Simulation summary

At the r2SCAN+U+rVV10 level, FeMn₂Cl₆ (space group P4₂/mnm, tetragonal) shows a largest atomic moment of 4.47 μB, a magnetisation of 0.00 T and a lead of parallel spins over the best other order of -36 meV per magnetic atom.
At the r2SCAN meta-GGA level, Al₄Ga₆Au₂Pt₃ (space group Immm, orthorhombic) shows a net moment of 0.0 μB per atom.
At the r2SCAN meta-GGA level, ZnAg₂Ti₆ (space group I4/mmm, tetragonal) (spin polarization neglected) shows a calculated band gap of 0.0 eV.
According to r2SCAN+rVV10, TlPS₃ (space group Immm, orthorhombic) has an energy of formation of -0.4 eV per atom.
According to HSE06, on r2SCAN+rVV10's cells, vacancy-ordered double perovskite Cs2TeBr6 (space group Fm-3m) has a HSE06 gap's slope with pressure of -157.6 meV per GPa.
At the DFT (PBE) level, Fe₃As (space group Pm3̄m, cubic) shows an energy of formation of 0.0 eV per atom.
According to r2SCAN+U+rVV10, V₂O₄H (space group Pm, monoclinic) has a largest atomic moment of 1.42 μB, a magnetisation of 0.56 T, a size of the spin polarisation at Fermi level of 100 % and a lead of parallel spins over the best other order of 32.9 meV per magnetic atom.
According to HSEsol, cubic antiperovskite Mg₃AsN has an energy of formation of -0.9 eV per atom.
Experiment gives MnUO4 (Imma) a density of 7.57 g/cm³ (X-ray density). According to r2SCAN+U, manganese uranate (MnUO₄) (space group Cmmm, orthorhombic) has a density of 7.54 g/cm³ and an energy above competing phases of -26 meV/atom.
According to r2SCAN meta-GGA, ZnAgPS₄ (space group Pna2₁, orthorhombic) has an energy of formation of -0.5 eV per atom.
According to r2SCAN meta-GGA, BiAuGd (space group P6₃/mmc, hexagonal) has a bulk modulus of 68 GPa.
According to r2SCAN meta-GGA, Al₅ZnFe₂ (space group Pnnm, orthorhombic) (spin polarization neglected) has an energy of formation of -0.1 eV per atom.